With r2SCAN+U, we obtain for AgCr(PO4)2 (P-1) an Ag 4d orbital occupancy per atom of 9.5, a band center ε_4d − E$_{F}$ of occupied Ag states of -2.65 eV, a Cr 3d orbital occupancy per atom of 3.9, a band center ε_3d − E$_{F}$ of occupied Cr states of -3.43 eV, a P 3p orbital occupancy per atom of 1.0 and a band center ε_3p − E$_{F}$ of occupied P states of -5.62 eV.
Calculations on HfCoGe$_{2}$ (hafnium cobalt germanide) (P4/nmm, No. 129) with r²SCAN yield a density of states at the Fermi energy including spin-orbit interaction of 0.40 per eV per atom.
With r²SCAN, we obtain for Na$_{3}$DyY$_{2}$S$_{6}$ (sodium dysprosium yttrium sulfide) (C2/m, No. 12) (remark: 4f levels left out) an energy above the convex hull of 0.0 meV/atom and a crystallographic density D$_{x}$ of 3.68 g/cc.
Calculations on Ba2IrAuGe (P4/nmm) with r²SCAN yield a density of states at the Fermi level of 0.66 per eV per atom.
With r²SCAN, we obtain for Ba$_{8}$NiPdAu$_{2}$ intermetallic (P2/m, No. 10) a density of states at the Fermi level of 0.55 per eV per atom.
With r2SCAN+rVV10, we obtain for NaBaSbS$_{3}$ (P2$_{1}$/c, No. 14) a K/μ of 1.92, a speed of longitudinal sound waves of 3.86 km s⁻¹, a transverse wave speed c$_{T}$ of 2.14 km s⁻¹, an average acoustic velocity of 2.38 km s⁻¹, a Debye temperature θ$_{D}$ of 237 K and a glass limit of κ$_{lat}$ of 0.50 W m-1 K-1.
Calculations on Mg$_{3}$Pd$_{12}$In intermetallic (P4/mmm, No. 123) with r²SCAN yield a Bader volume averaged over Mg sites of 5.4 Å3, a Bader volume averaged over Pd sites of 18.0 Å3 and a Bader volume averaged over In sites of 14.4 Å3.
With r²SCAN, we obtain for Mg$_{2}$TiRh$_{4}$Sn intermetallic (P4/mmm, No. 123) a CIE 1976 lightness of 78, a CIELAB red-green coordinate a* of -2, a CIELAB b* (+ yellow, − blue) of 2 and a colour coordinate C* (CIELAB) of 3.